Calculated properties

a collision-limit estimate on ωB97M(2)//PBE0-D3(BJ) predicts that the gas-phase reaction LaCp2(hmds) → LaCp2 + hmds (hmds: bis(trimethylsilyl)amido) (remark: not checked against measurements) has a log₁₀ of the upper-bound high-pressure-limit rate coefficient in s⁻¹ at 200 °C of -30.0, a log₁₀ of the upper-bound high-pressure-limit rate coefficient in s⁻¹ at 300 °C of -20.9 and a log₁₀ of the upper-bound high-pressure-limit rate coefficient in s⁻¹ at 400 °C of -14.4.
a collision-limit estimate on r²SCAN-D4//PBE0-D3(BJ) predicts that the gas-phase reaction Ru(CO)4(py) → Ru(CO)4 + pyridine (py: pyridine) (remark: not checked against measurements) has a log₁₀ of the upper-bound high-pressure-limit rate coefficient in s⁻¹ at 200 °C of 6.3, a log₁₀ of the upper-bound high-pressure-limit rate coefficient in s⁻¹ at 300 °C of 8.4 and a log₁₀ of the upper-bound high-pressure-limit rate coefficient in s⁻¹ at 400 °C of 9.9.
a collision-limit estimate on r²SCAN-D4//PBE0-D3(BJ) gives the gas-phase reaction Mg(SiH3)2 → Mg(SiH3) + SiH3 (remark: not checked against measurements) a log₁₀ of the upper-bound high-pressure-limit rate coefficient in s⁻¹ at 300 °C of -2.9 and a log₁₀ of the upper-bound high-pressure-limit rate coefficient in s⁻¹ at 400 °C of 0.1.
a collision-limit estimate on CCSD(T)//PBE0-D3(BJ) gives the gas-phase reaction NbCl5(PH3) → NbCl5 + PH3 (remark: not checked against measurements) a log₁₀ of the upper-bound high-pressure-limit rate coefficient in s⁻¹ at 200 °C of 11.0 and a log₁₀ of the upper-bound high-pressure-limit rate coefficient in s⁻¹ at 300 °C of 12.0.
a collision-limit estimate on CCSD(T)//PBE0-D3(BJ) predicts that the gas-phase reaction Ga(allyl)3 → Ga(allyl)2 + allyl (remark: not checked against measurements; the program warned about an electronic state) has a log₁₀ of the upper-bound high-pressure-limit rate coefficient in s⁻¹ at 400 °C of 0.0.
a collision-limit estimate on ωB97M(2)//PBE0-D3(BJ) gives the gas-phase reaction Sc(SiH3)Cl2 → ScCl2 + SiH3 (remark: not checked against measurements) a log₁₀ of the upper-bound high-pressure-limit rate coefficient in s⁻¹ at 400 °C of -0.2.
a collision-limit estimate on PBE0-D3(BJ) predicts that the gas-phase reaction HfF(OMe)3 → HfF(OMe)2 + OMe (remark: not checked against measurements) has a log₁₀ of the upper-bound high-pressure-limit rate coefficient in s⁻¹ at 200 °C of -32.2, a log₁₀ of the upper-bound high-pressure-limit rate coefficient in s⁻¹ at 300 °C of -23.1 and a log₁₀ of the upper-bound high-pressure-limit rate coefficient in s⁻¹ at 400 °C of -16.7.
a collision-limit estimate on PBE0-D3(BJ) predicts that the gas-phase reaction Pd(PF3)4 → Pd(PF3)3 + PF3 (remark: not checked against measurements) has a log₁₀ of the upper-bound high-pressure-limit rate coefficient in s⁻¹ at 200 °C of 10.3 and a log₁₀ of the upper-bound high-pressure-limit rate coefficient in s⁻¹ at 300 °C of 12.0.
a collision-limit estimate on PBE0-D3(BJ) predicts that the gas-phase reaction [InMe2(OAc)]2 → 2 InMe2(OAc) (remark: not checked against measurements) has a log₁₀ of the upper-bound high-pressure-limit rate coefficient in s⁻¹ at 200 °C of 10.4 and a log₁₀ of the upper-bound high-pressure-limit rate coefficient in s⁻¹ at 300 °C of 12.0.
a collision-limit estimate on r²SCAN-D4//PBE0-D3(BJ) gives the gas-phase reaction [Y(NHMe)3]2 → 2 Y(NHMe)3 (remark: not checked against measurements) a log₁₀ of the upper-bound high-pressure-limit rate coefficient in s⁻¹ at 300 °C of -2.5 and a log₁₀ of the upper-bound high-pressure-limit rate coefficient in s⁻¹ at 400 °C of 0.8.
a collision-limit estimate on CCSD(T)//PBE0-D3(BJ) predicts that the gas-phase reaction RuBr2 → RuBr + Br (remark: not checked against measurements; spin-orbit coupling is treated only roughly; the program warned about an electronic state) has a log₁₀ of the upper-bound high-pressure-limit rate coefficient in s⁻¹ at 200 °C of -21.4, a log₁₀ of the upper-bound high-pressure-limit rate coefficient in s⁻¹ at 300 °C of -14.8 and a log₁₀ of the upper-bound high-pressure-limit rate coefficient in s⁻¹ at 400 °C of -10.1.
a collision-limit estimate on PBE0-D3(BJ) predicts that the gas-phase reaction [Mg(OMe)2]2 → 2 Mg(OMe)2 (remark: not checked against measurements) has a log₁₀ of the upper-bound high-pressure-limit rate coefficient in s⁻¹ at 200 °C of -13.4, a log₁₀ of the upper-bound high-pressure-limit rate coefficient in s⁻¹ at 300 °C of -8.1 and a log₁₀ of the upper-bound high-pressure-limit rate coefficient in s⁻¹ at 400 °C of -4.3.